Compound; Symmetry; Functional; Result; measured
Ir₂Ba₄O₉; P-62m; DFT (r2SCAN); "density ρ 7.14 g/cm^3; signed distance to the hull of all other phases (positive above) 29 meV atom⁻¹; cohesive energy (E_coh) 5.27 eV/atom"; -
CuNd₂RbS₄; Cmcm; r2SCAN+rVV10; "density ρ 4.71 g/cm^3; signed distance to the hull of all other phases (positive above) -16 meV atom⁻¹"; -
GaGe₂Sb; I-42d; r2SCAN+rVV10; "density ρ 5.44 g/cm^3; signed distance to the hull of all other phases (positive above) 111 meV atom⁻¹; cohesive energy (E_coh) 3.48 eV/atom"; -
LiZnN; F-43m; DFT (r2SCAN); "density ρ 4.98 g/cm^3; signed distance to the hull of all other phases (positive above) -96 meV atom⁻¹; cohesive energy (E_coh) 3.00 eV/atom"; density 4.61 g/cm³ (antifluorite type)
Ti₄KN₅; R-3m; DFT (r2SCAN); "density ρ 4.62 g/cm^3; cohesive energy (E_coh) 5.97 eV/atom; electronic DOS g(EF) 0.22 per eV per atom"; -
VGa₇La₂₄O₄₈; Cm; r2SCANh; "density ρ 6.11 g/cm^3; signed distance to the hull of all other phases (positive above) 8 meV atom⁻¹"; -
TaZr₃N₂; Cmcm; DFT (r2SCAN); "density ρ 8.70 g/cm^3; signed distance to the hull of all other phases (positive above) 83 meV atom⁻¹; cohesive energy (E_coh) 7.03 eV/atom; electronic DOS g(EF) 0.37 per eV per atom"; -
Ag24InSn7; Imm2; DFT (r2SCAN); "density ρ 9.78 g/cm^3; signed distance to the hull of all other phases (positive above) 16 meV atom⁻¹; cohesive energy (E_coh) 2.93 eV/atom; electronic DOS g(EF) 0.25 per eV per atom"; -
α-AlCuCl₄; -; DFT (r2SCAN); "density ρ 2.61 g/cm^3; signed distance to the hull of all other phases (positive above) -9 meV atom⁻¹; cohesive energy (E_coh) 3.51 eV/atom"; -
murdochite-type MnNi₆O₈; -; DFT (r2SCAN); "density ρ 6.24 g/cm^3; signed distance to the hull of all other phases (positive above) 7 meV atom⁻¹; cohesive energy (E_coh) 4.94 eV/atom"; -
GaSiO₃; I4₁/a; r2SCAN+rVV10; "density ρ 3.21 g/cm^3; signed distance to the hull of all other phases (positive above) 145 meV atom⁻¹; cohesive energy (E_coh) 5.69 eV/atom"; -
PbPr2Se4; I-42d; r2SCAN+rVV10; "density ρ 7.22 g/cm^3; signed distance to the hull of all other phases (positive above) 19 meV atom⁻¹"; PbPr2Se4 (cubic, I-43d): density 7.3531 g/cm³ (calculated from X-ray cell)
Bi₃InZr₅; P6₃/mcm; DFT (r2SCAN); "density ρ 9.56 g/cm^3; signed distance to the hull of all other phases (positive above) -18 meV atom⁻¹; cohesive energy (E_coh) 4.67 eV/atom; electronic DOS g(EF) 0.41 per eV per atom"; -
BaSi₇P₁₀; P1; DFT (r2SCAN); "density ρ 2.88 g/cm^3; signed distance to the hull of all other phases (positive above) -41 meV atom⁻¹; cohesive energy (E_coh) 4.19 eV/atom"; -
ZrDySb; I4/mmm; DFT (r2SCAN); "density ρ 8.24 g/cm^3; signed distance to the hull of all other phases (positive above) -6 meV atom⁻¹; electronic DOS g(EF) 0.95 per eV per atom"; -
Cu₆Pt; R-3m; DFT (r2SCAN); "density ρ 11.29 g/cm^3; signed distance to the hull of all other phases (positive above) 53 meV atom⁻¹; cohesive energy (E_coh) 4.19 eV/atom; electronic DOS g(EF) 0.29 per eV per atom"; -